crystal; space group; case; theory; remark; result
RhSi; Pnma; interstitial C, another low site, C next to 1 Si and 3 Rh, 1.50 Å from the nearest ideal Si site; r2SCAN; not checked against measurements; relative energy above the r2SCAN lowest-energy site, where C has 3 Si and 2 Rh nearest neighbors and host Si atoms are relaxed off their lattice sites, no ZPE 0.14 eV
CoAl (cobalt aluminide); Pm3̄m; phosphorus in an interstitial position, another low site, P next to 3 Co and 2 Al, host Co displaced off the lattice sites, 1.03 Å from the nearest ideal Co site; r2SCAN+rVV10 on rescaled r2SCAN geometries; "not checked against measurements; run without spin, though r2SCAN would give the crystal moments; the small cell strains the interstitial, raising its energy"; ZPE-uncorrected site energy measured from the r2SCAN-preferred phosphorus site (coordination of 4 Co and 4 Al) 0.11 eV